- Ga₅Pd (space group I4/mcm), Nᵢ⁰ center, 24-atom supercell, Pd-rich conditions: PET-MAD-S 1.6 (machine-learned potential) energy of formation 0.52 eV
- CdI2-type titanium ditelluride, Sc_Ti center, 1 of 9 replaced: r2SCAN+D3(BJ) DOS within ~0.4 eV of EF 0.373 states/eV per atom
- (010)-oriented NbYN₂O surface (space group Pmc2₁), 12.3 Å thick: DFT-HSE06 calculated direct band gap 3.263 eV
- (100)-oriented AgRb₂PS₄ surface (space group P1̄), 11.5 Å thick: HSEsol ionization potential (IP) 4.79 eV
- Zn₁₀AuPd₃Mg₂ (space group Cm): BEEF-vdW DOS within ~0.4 eV of EF 0.293 states/eV per atom
- Al₃Ru (space group P4₂/mnm): DFT-HSE06 (remark: doubtful: it includes the strain energy of another functional's geometry) formation energy from the elements -0.66 eV/atom
- ZrRh3Zn2 (space group P-3m1), Hf substituting for Zr, 1 in 6: DFT-PBEsol DOS within ~0.4 eV of EF 0.371 states/eV per atom
- La6CSb2 (space group Fm-3m): MACE-MPA-0 (machine-learned potential) bulk elastic modulus 42 GPa
- Pd₂RbCs₃H₄ (space group Amm2): MACE-MPA-0 (machine-learned potential) highest zone-center phonon frequency of the computed cell 1660 cm^-1, Cs₂PdH₂–Rb₂PdH₂ mixing energy (I4/mmm endmembers as reference) 3.551 meV/atom
- V₂CoS₄ (space group C2/m): PET-OMat-S (machine-learned potential) G_Hill 71.64 GPa, Young's modulus (Voigt–Reuss–Hill average) 173.1 GPa, VRH Poisson's ratio 0.208, polycrystalline longitudinal sound velocity 6.391 km/s, speed of sound (shear waves, polycrystal) 3.879 km/s, Debye temperature (elastic) 524.5 K
- In3AsS3 (space group Cm), (010) surface, 10.1 Å film: DFT-HSE06 E_vac − E_CBM 4.27 eV
- ZrTiN2 (space group C2/m), (010) surface, 6.2 Å film: DFT-r2SCAN specific surface energy 2.82 J m-2
- (110)-oriented GaHf₃N surface (space group Cmcm), 9.5 Å thick: DFT-r2SCAN vacuum work function 3.53 eV
- (110)-oriented AgAuHf surface (space group P4/mmm), 7.5 Å thick: vdW-DF DOS within ~0.2 eV of EF 0.677 states/eV per atom
- CaLaCo4 (space group F-43m), neutral Ca vacancy, 24-atom cell, from the pure elements: DFT-PBEsol energy of formation 0.86 eV
- Sb4STe5 (space group Cm): GW (G₀W₀@r2SCAN) calculated direct band gap 0.344 eV
- PtNi₃Si₄Ge₄ (space group I4/mmm): DFT-r2SCAN V/N 14.9 Å³/atom
- HfSe (space group I4₁md), Pb_Hf center, 1 of 18 replaced: DFT-PBEsol calculated HOMO-LUMO energy gap ΔEHL 0.000 eV
- (0001)-oriented AlAg₆ surface (space group R3̄), 4.7 Å thick: DFT-PBEsol specific surface energy 0.99 J m-2
- (110)-oriented Ti₄CO surface (space group I4₁md), 7.4 Å thick: DFT (LDA) vacuum work function 2.74 eV
- Zn₄Hg₃CdTe₈ (space group Pmm2), v_Zn⁰ center (site 1 of 3), 32-site supercell, all Δμ = 0 relative to the elemental phases: r2SCAN+SOC (remark: doubtful: it includes the strain energy of another functional's geometry) energy of formation 2.09 eV
- Pd₃Co₃Fe (space group Imm2): EAM (force field) lowest zone-center optical phonon frequency (negative if imaginary) 55.79 cm^-1
- GaIn₃Te₂Se₂ (space group Pm): GAM calculated largest eigenvalue gap in the neighborhood of the Fermi level 0.359 eV, calculated HOMO-LUMO energy gap ΔEHL 0.359 eV
- ScZrFeGe2 (space group C2/m): MACE-MPA-0 (machine-learned potential) V/N 17.1 Å³/atom